Formula, Space group, measured, Functional, Result
LiCuUO4, Imma, -, r²SCAN, volumetric mass density 6.88 g/cm3; cohesive energy of the solid 5.62 eV/atom
Sr-Bi compound Sr2Bi, I4/mmm, "density 5.75 g/cm³ (La2Sb type, X-ray diffraction)", r2SCAN+rVV10, volumetric mass density 5.49 g/cm3; formation energy ΔEcp relative to the most competing phases 25 meV per atom; cohesive energy of the solid 3.09 eV/atom; Fermi-level density of states 0.29 per eV per atom
protactinium nitride PaN2, Fddd, -, GGA-PBEsol, volumetric mass density 10.92 g/cm3
TlCdCl3, Pnma, TlCdCl3 (phase not stated): density 5.31 g/cm³, r²SCAN, volumetric mass density 5.27 g/cm3; formation energy ΔEcp relative to the most competing phases -21 meV per atom; cohesive energy of the solid 2.74 eV/atom
lithium iron vanadium oxide LiFe3V2O8, C2/m, -, r2SCAN+U, volumetric mass density 4.64 g/cm3; formation energy ΔEcp relative to the most competing phases 3 meV per atom
rock-salt cerium nitride, -, density 8.076 g/cm³ (X-ray), GGA-PBEsol, volumetric mass density 8.24 g/cm3; Fermi-level density of states 1.29 per eV per atom
thallium niobium sulfide Tl3NbS4, I-43m, -, r²SCAN, volumetric mass density 6.00 g/cm3; formation energy ΔEcp relative to the most competing phases -54 meV per atom; cohesive energy of the solid 3.86 eV/atom
LaAgAu, I4mm, -, r²SCAN, volumetric mass density 10.23 g/cm3; formation energy ΔEcp relative to the most competing phases 88 meV per atom; cohesive energy of the solid 3.96 eV/atom; Fermi-level density of states 0.50 per eV per atom
diamond-cubic germanium, -, "density 5.36 g/cm³ (diamond, 293 K), cohesive energy 377 kJ/mol, or 3.91 eV per atom", r2SCAN+rVV10, volumetric mass density 5.34 g/cm3; formation energy ΔEcp relative to the most competing phases 0 meV per atom; cohesive energy of the solid 4.06 eV/atom
Dy-Ni-Sn compound DyNiSn, Pnma, -, r²SCAN, volumetric mass density 9.38 g/cm3; formation energy ΔEcp relative to the most competing phases -43 meV per atom; Fermi-level density of states 0.53 per eV per atom
lithium thallium fluoride LiTlF4, I41/a, -, r²SCAN, volumetric mass density 6.75 g/cm3; formation energy ΔEcp relative to the most competing phases -35 meV per atom; cohesive energy of the solid 3.63 eV/atom
Hf3PtN, Pm-3m, -, GGA-PBE, volumetric mass density 14.71 g/cm3; formation energy ΔEcp relative to the most competing phases 109 meV per atom; cohesive energy of the solid 7.11 eV/atom; Fermi-level density of states 0.29 per eV per atom